Simulation summary

Mg2Sn2GeO8 (C2/m) / PBEsol / calculated energy band gap 2.18 eV
CrCu₂S₄ (P4̄2m, tetragonal) / r²SCAN+rVV10 / calculated energy band gap 0.38 eV
CMn₂ScSi₂Y (Cm, monoclinic), (010) facet, slab thickness = 3.7 Å / HSE06 / calculated energy band gap 0.00 eV
FeKO₄RbTl (I4̄, tetragonal) / HSE06 (remark: not the ground state) / calculated energy band gap 2.23 eV
Au₂RhSc (I4̄m2, tetragonal), (100) facet, slab thickness = 8.1 Å / HSE06 / calculated energy band gap 0.00 eV
Mo₂Nb₃Ru, (010)-cut slab, ≈14-Å-thick layer, film plane {110} in the underlying cubic frame, outermost Ru exchanged for Co / HSE06 / calculated energy band gap 0.00 eV
IRhSe (P2₁/m, monoclinic), 2D sheet, 2 layers thick / r²SCAN+D3(BJ) / calculated energy band gap 1.07 eV
Au₄Ca₅Pd, (110)-cut slab, thickness ~8 Å, Ag replacing the outermost Au atoms / HSE06 / calculated energy band gap 0.00 eV
CuMoO₄-III (P1̄, triclinic), (100) facet, slab thickness = 9.3 Å / PBEsol (remark: not the ground state) / calculated energy band gap 0.00 eV
Nb2CuCS2 (P3m1) / PBEsol / calculated energy band gap 0.00 eV
AsMg₈N₂Sb₃ (Amm2, orthorhombic) / HSE06 / calculated energy band gap 0.00 eV
F₃Tl (Pnma, orthorhombic), (010) facet, slab thickness = 3.5 Å / HSE06 / calculated energy band gap 4.34 eV
AlGa₃P₂Sb₂ (P3m1, trigonal), (112̄0) facet, slab thickness = 10.2 Å / PBEsol / calculated energy band gap 0.82 eV
AsTiV (P4/nmm, tetragonal) / LDA / calculated energy band gap 0.00 eV
In4AlAs3Sb2 (R3m), (11-20) surface, 4.4 Å film / HSE06 / calculated energy band gap 2.04 eV
BaCrO₄ (I4₁/amd, tetragonal) / HSE06 / calculated energy band gap 4.05 eV [experiment: BaCrO4 (Pnma): band gap 2.63 eV]
chalcopyrite BeSiN2 (I-42d) / RS-DDH / calculated energy band gap 5.38 eV
AlMn₂Si (P4/mmm, tetragonal), (110) facet, slab thickness = 8.1 Å / MS-PBEl / calculated energy band gap 0.00 eV
SnPS3 (R-3), sheet, 2 layers / HSEsol / calculated energy band gap 2.17 eV
SrTl₃, (111)-cut slab, thickness ~8 Å, Ca replacing the outermost Sr atoms / HSEsol / calculated energy band gap 0.00 eV
HfTaS3Se (Pm), sheet, 2 layers / HSE06+D3(BJ) / calculated energy band gap 0.00 eV
SnTe2 (P-3m1), (11-20) surface, 10.7 Å film / optPBE-vdW / calculated energy band gap 0.00 eV
Pd4AuIn (C2/m), (100) surface, 12.6 Å film / HISS / calculated energy band gap 0.00 eV
Cd₄MgS₃Te₂ (Cm, monoclinic) / HSE06 / calculated energy band gap 0.99 eV
Ba₂MgO₃ (C2/c, monoclinic), (001) facet, slab thickness = 18.7 Å / SG4 / calculated energy band gap 2.79 eV
Cl₂CuK (R3̄m, rhombohedral), (112̄0) facet, slab thickness = 9.7 Å / HSE06 / calculated energy band gap 4.79 eV
F₆Mg₂Sr (P3̄1m, trigonal), (101̄1) facet, slab thickness = 13.6 Å / HSE12 / calculated energy band gap 8.90 eV
CsAlCl4 (Pnma) / HISS / calculated energy band gap 7.55 eV
Pt₈Ti (I4/mmm, tetragonal), (100) facet, slab thickness = 8.3 Å / r²SCAN / calculated energy band gap 0.00 eV
Fe₃Mn₂NiPt₆ (C2/m, monoclinic) / HSE12s (remark: not the ground state) / calculated energy band gap 0.00 eV
AgCl₆Cs₂Ir (Fm3̄m, cubic), (110) facet, slab thickness = 10.7 Å / HSE06 / calculated energy band gap 1.60 eV
Sc2Au2Zn3 (C2/m), (100) surface, 8.8 Å film / HSE06 / calculated energy band gap 0.00 eV